Crystal	System	Theory	Remark	Standard Gibbs energy change at 25 °C [kJ/mol]
the aqueous conversion of [Pb(NH3)2(OH)(H2O)]⁺ (distorted seesaw, singlet) to [Pb(NH3)2(OH)]⁺ (trigonal pyramidal, singlet)	balanced by liquid water	ωB97M-V/SMD//B3LYP-D4 with no outer waters	not checked against measurements	-5.4
aqueous conversion of [WO2(C3H3O4)2(H2O)] (distorted octahedral, singlet, ligand bound by 3 carboxyl O, protonated at carboxyl O ×2) to [WO2(C3H3O4)2] (octahedral, singlet, ligand bound by 4 carboxyl O, protonated at carboxyl O ×2)	balanced by liquid water; ligand, in any protonation state: malonate	ωB97M-V/SMD//B3LYP-D4 with no outer waters	not checked against measurements	-10.3
aqueous conversion of [MoO2F3(H2O)]⁻ (distorted octahedral, singlet) to [MoO2F3]⁻ (trigonal bipyramidal, singlet)	water gained or lost referenced to the liquid	LC-ωPBE-D3(BJ)/SMD//B3LYP-D4 with no outer waters	not checked against measurements	-9.7
the aqueous conversion of [Sn(HPO4)(OH)2]²⁻ (trigonal pyramidal, singlet, ligand bound by 1 phosphoryl O, protonated at phosphoryl O) to [Sn(PO4)(OH)]²⁻ (trigonal pyramidal, singlet, ligand bound by 2 phosphoryl O)	balanced by liquid water; ligand, in any protonation state: phosphate	ωB97M-V/SMD//B3LYP-D4 with no outer waters	not checked against measurements	4.7
aqueous conversion of [TaF2(OH)4]⁻ (octahedral, singlet) to [TaOF2(OH)2]⁻ (square pyramidal, singlet)	water gained or lost referenced to the liquid	LC-ωPBE-D3(BJ)/SMD//B3LYP-D4 with no outer waters	not checked against measurements	6.8
aqueous conversion of [Bi(H2PO4)(H2O)7]²⁺ (square antiprismatic, singlet, ligand bound by 1 phosphoryl O, protonated at phosphoryl O ×2) to [Bi(H2PO4)(H2O)5]²⁺ (pentagonal pyramidal, singlet, ligand bound by 1 phosphoryl O, protonated at phosphoryl O ×2)	balanced by liquid water; ligand, in any protonation state: phosphate	r²SCAN-D4/SMD//B3LYP-D4 with no outer waters	not checked against measurements	10.9
aqueous conversion of [Ta(C4H2O4)(OH)3(H2O)] (octahedral, singlet, ligand bound by 2 carboxyl O) to [Ta(C4H2O4)(OH)3(H2O)2] (octahedral, singlet, ligand bound by 1 carboxyl O)	balanced by liquid water; ligand, in any protonation state: maleate	LC-ωPBE-D3(BJ)/SMD//B3LYP-D4 with no outer waters	not checked against measurements	22.7
the aqueous conversion of [CuBr(H2O)4]⁺ (square pyramidal, doublet) to [CuBr(H2O)5]⁺ (octahedral, doublet)	balanced by liquid water	ωB97M-V/SMD//B3LYP-D4 with 12 explicit outer waters and a learned potential's vibrations	not checked against measurements; unsure by about 10 kJ/mol	1.0
the aqueous conversion of [CoCl2(OH)(H2O)3] (octahedral, singlet) to [CoCl2(OH)(H2O)2] (trigonal bipyramidal, quintet)	balanced by liquid water	r²SCAN-D4/SMD//B3LYP-D4 with no outer waters	not checked against measurements; a closed shell was kept, though an open one is lower	-17.7
aqueous conversion of [Au(HSO4)(OH)(H2O)2]⁺ (square planar, singlet, ligand bound by 1 sulfuryl O, protonated at sulfuryl O) to [Au(SO4)(H2O)2]⁺ (square planar, singlet, ligand bound by 2 sulfuryl O)	balanced by liquid water; ligand, in any protonation state: sulfate	PBE0-D3(BJ)/SMD//B3LYP-D4 with no outer waters	not checked against measurements	9.6
aqueous conversion of [YF3(OH)(H2O)2]⁻ (distorted octahedral, singlet) to [YF3(OH)(H2O)]⁻ (trigonal bipyramidal, singlet)	water gained or lost referenced to the liquid	r²SCAN-D4/SMD//B3LYP-D4 with no outer waters	not checked against measurements	6.7
aqueous conversion of [TaO(H3SiO4)(OH)3(H2O)]⁻ (distorted octahedral, singlet, ligand bound by 1 O, protonated at O ×3) to [Ta(H3SiO4)(OH)5]⁻ (octahedral, singlet, ligand bound by 1 O, protonated at O ×3)	balanced by liquid water; ligand, in any protonation state: silicate	LC-ωPBE-D3(BJ)/SMD//B3LYP-D4 with no outer waters	not checked against measurements	-7.5
the aqueous conversion of [Co(C2H7NO)(H2O)4]²⁺ (octahedral, quartet, ligand bound by 1 alcohol OH and 1 amine N, protonated at coordinated alcohol O) to [Co(C2H7NO)(H2O)3]²⁺ (trigonal bipyramidal, quartet, ligand bound by 1 alcohol OH and 1 amine N, protonated at coordinated alcohol O)	balanced by liquid water; ligand, in any protonation state: ethanolamine	r²SCAN-D4/SMD//B3LYP-D4 with no outer waters	not checked against measurements	21.6
aqueous conversion of [Ce(H3SiO4)(OH)(H2O)6]⁺ (square antiprismatic, doublet, ligand bound by 1 O, protonated at O ×3) to [Ce(H2SiO4)(H2O)7]⁺ (dodecahedral, doublet, ligand bound by 1 O, protonated at O ×2)	balanced by liquid water; ligand, in any protonation state: silicate	r²SCAN-D4/SMD//B3LYP-D4 with no outer waters	not checked against measurements; Ce's f orbital was held fixed, which can move it by several kJ/mol	19.9
aqueous conversion of [BiCl4(H2O)2]⁻ (octahedral, singlet) to [BiCl4(H2O)]⁻ (square pyramidal, singlet)	water gained or lost referenced to the liquid	ωB97M-V/SMD//B3LYP-D4 with no outer waters	not checked against measurements	-7.2
aqueous conversion of [Fe(C2H3O3)(H2O)4]²⁺ (octahedral, sextet, ligand bound by 1 alcohol O and 1 carboxyl O, protonated at carboxyl O) to [Fe(C2H4O3)(OH)(H2O)4]²⁺ (octahedral, sextet, ligand bound by 1 carboxyl O, protonated at alcohol O and carboxyl O)	balanced by liquid water; ligand, in any protonation state: glycolate	ωB97M-V/SMD//B3LYP-D4 with no outer waters	not checked against measurements	13.3
aqueous conversion of [Mn(O2)(H2O)4]⁺ (octahedral, quintet, ligand bound by 2 O) to [Mn(O2)(H2O)5]⁺ (pentagonal bipyramidal, quintet, ligand bound by 2 O)	balanced by liquid water; ligand, in any protonation state: peroxide	ωB97M-V/SMD//B3LYP-D4 with 12 explicit outer waters and a learned potential's vibrations	not checked against measurements; unsure by about 10 kJ/mol; spin-contaminated	1.0
the aqueous conversion of [Cu(SO3)(H2O)3] (square pyramidal, doublet, ligand bound by 2 O) to [Cu(SO3)(H2O)4] (trigonal bipyramidal, doublet, ligand bound by 1 S)	balanced by liquid water; ligand, in any protonation state: sulfite	LC-ωPBE-D3(BJ)/SMD//B3LYP-D4 with no outer waters	not checked against measurements	4.7
the aqueous conversion of [In(C2H6O2)(H2O)5]³⁺ (octahedral, singlet, ligand bound by 1 alcohol OH, protonated at alcohol O and coordinated alcohol O) to [In(C2H6O2)(H2O)7]³⁺ (square antiprismatic, singlet, ligand bound by 1 alcohol OH, protonated at alcohol O and coordinated alcohol O)	balanced by liquid water; ligand, in any protonation state: ethylene glycol	LC-ωPBE-D3(BJ)/SMD//B3LYP-D4 with no outer waters	not checked against measurements	40.8
aqueous conversion of [CoF2(OH)(H2O)3] (octahedral, singlet) to [CoF2(OH)(H2O)3] (octahedral, quintet)	-	r²SCAN-D4/SMD//B3LYP-D4 with no outer waters	not checked against measurements; a closed shell was kept, though an open one is lower	-13.8
aqueous conversion of [Bi(H3SiO4)(H2O)7]²⁺ (dodecahedral, singlet, ligand bound by 1 O, protonated at O ×3) to [Bi(H3SiO4)(H2O)5]²⁺ (pentagonal pyramidal, singlet, ligand bound by 1 O, protonated at O ×3)	balanced by liquid water; ligand, in any protonation state: silicate	PBE0-D3(BJ)/SMD//B3LYP-D4 with no outer waters	not checked against measurements	-6.3
aqueous conversion of [Zn(C6H4NO2)(H2O)4]⁺ (octahedral, singlet, ligand bound by 1 carboxyl O and 1 ring N) to [Zn(C6H4NO2)(H2O)3]⁺ (trigonal bipyramidal, singlet, ligand bound by 1 carboxyl O and 1 ring N)	balanced by liquid water; ligand, in any protonation state: picolinate	LC-ωPBE-D3(BJ)/SMD//B3LYP-D4 with no outer waters	not checked against measurements	-2.1
aqueous conversion of [Sn(C2O4)(OH)2(H2O)2] (octahedral, singlet, ligand bound by 2 carboxyl O) to [Sn(C2O4)(OH)2(H2O)3] (pentagonal bipyramidal, singlet, ligand bound by 2 carboxyl O)	balanced by liquid water; ligand, in any protonation state: oxalate	ωB97M-V/SMD//B3LYP-D4 with 12 explicit outer waters and a learned potential's vibrations	not checked against measurements; unsure by about 10 kJ/mol	26.0
aqueous conversion of [Ce(C6H5O7)(H2O)6] (capped square antiprismatic, doublet, ligand bound by 1 alcohol OH and 2 carboxyl O, protonated at coordinated alcohol O) to [Ce(C6H5O7)(H2O)5] (dodecahedral, doublet, ligand bound by 1 alcohol OH and 2 carboxyl O, protonated at coordinated alcohol O)	balanced by liquid water; ligand, in any protonation state: citrate	LC-ωPBE-D3(BJ)/SMD//B3LYP-D4 with no outer waters	not checked against measurements	-10.1